DFT results

Crystal  Space group  Case  Functional  Formation energy of a 5 nm nanoparticle from MLIP-relaxed slabs (no DFT relaxation) [eV per atom]
tetragonal LiFe2P2  I4/mmm  -  r²SCAN, with faces that a learned potential relaxed and DFT didn't  -0.329
Chevrel-phase Mo3Te4  -  -  r²SCAN, with faces that a learned potential relaxed and DFT didn't  -0.188
monoclinic barium bismuthate  C2/m  -  r²SCAN, with faces that a learned potential relaxed and DFT didn't  -1.894
MgRuO4  Cmmm  -  r²SCAN, with faces that a learned potential relaxed and DFT didn't  -1.462
tetragonal W2Si  I4/mcm  face: (1 1 0)  r²SCAN, with faces that a learned potential relaxed and DFT didn't  0.201
trigonal Sr3MnTi2O9  P-3m1  -  r²SCAN, with faces that a learned potential relaxed and DFT didn't  -3.058
tetragonal LaPdGa6  P4/mmm  -  r²SCAN+rVV10, with faces that a learned potential relaxed and DFT didn't  -0.421
Wadsley–Roth Nb9VO25  -  -  r²SCAN, with faces that a learned potential relaxed and DFT didn't  -2.737
orthorhombic Sc3Al2B2  Cmmm  -  r²SCAN, with faces that a learned potential relaxed and DFT didn't  -0.402
monoclinic Y3AsTe2  C2/m  face: (0 0 1)  r²SCAN+rVV10, with faces that a learned potential relaxed and DFT didn't  -1.527
orthorhombic silver niobate (AgNbO3)  Cmcm  face: (1 3 1)  r²SCAN+rVV10, with faces that a learned potential relaxed and DFT didn't  -2.010
tetragonal Ti5VFe4  P4/mmm  -  r²SCAN, with faces that a learned potential relaxed and DFT didn't  0.121
monoclinic Hf2Co3Ni4  C2/m  -  r²SCAN, with faces that a learned potential relaxed and DFT didn't  -0.097
BiInO4  Cmmm  -  r²SCAN, with faces that a learned potential relaxed and DFT didn't  -1.174
orthorhombic Hf4GeC2  Cmcm  -  r²SCAN, with faces that a learned potential relaxed and DFT didn't  -0.606
wurtzite TlAs  -  -  r²SCAN+rVV10, with faces that a learned potential relaxed and DFT didn't  0.218
BaZrF6  Cmme  -  r²SCAN, with faces that a learned potential relaxed and DFT didn't  -4.104
tetragonal Li2Rh2C  P4/mmm  face: (0 0 1)  r²SCAN, with faces that a learned potential relaxed and DFT didn't  -0.014
orthorhombic Bi2GeO5  Cmc21  face: (1 0 0)  r²SCAN+rVV10, with faces that a learned potential relaxed and DFT didn't  -1.489
Ag2SiSe2S  Cmc21  -  r²SCAN+rVV10, with faces that a learned potential relaxed and DFT didn't  -0.271
trigonal C5N6  P3221  -  r²SCAN, with faces that a learned potential relaxed and DFT didn't  0.566
Ta2Ga  I4/mcm  -  r²SCAN, with faces that a learned potential relaxed and DFT didn't  0.052
NiRhAs6  C2/m  -  r²SCAN, with faces that a learned potential relaxed and DFT didn't  -0.142
monoclinic Ca2CrNbO6  P21/c  -  r²SCAN, with faces that a learned potential relaxed and DFT didn't  -2.929
orthorhombic rubidium tetracyanoplatinate (Rb2Pt(CN)4)  Imma  -  r²SCAN+rVV10, with faces that a learned potential relaxed and DFT didn't  -0.224
SrHf(PO4)2  C2/m  face: (3 1 2)  r²SCAN, with faces that a learned potential relaxed and DFT didn't  -2.970
tetragonal Sr4Ta3O10  I4/mmm  -  r²SCAN+rVV10, with faces that a learned potential relaxed and DFT didn't  -3.047
Zr2CTe  R3m  -  r²SCAN, with faces that a learned potential relaxed and DFT didn't  -0.793
ilmenite-type NiMnO3  -  -  r²SCAN, with faces that a learned potential relaxed and DFT didn't  -1.630
monoclinic CuSi2P3  Cc  -  r²SCAN, with faces that a learned potential relaxed and DFT didn't  -0.111
orthorhombic ordered CuTe0.25S0.75  Pmn21  -  r²SCAN+rVV10, with faces that a learned potential relaxed and DFT didn't  -0.137
monoclinic Mn2Cr3O12  P21/c  -  r²SCAN+U, with faces that a learned potential relaxed and DFT didn't  -1.666